First-principles data

Crystal; Space group; Case; Theory; Result
VSnS2Se2; P3m1; on the lattice of NbSnS2Se2; rev-vdW-DF2; "density of states within about 0.2 eV of the Fermi energy 0.437 states/eV per atom; spin polarization near E_F 80.10 %; maximum spin magnetic moment on a single atom 1.190 Bohr magnetons"
orthorhombic TlInAsBr; Fmmm; -; DFT (LDA); density of states within about 0.2 eV of the Fermi energy 0.252 states/eV per atom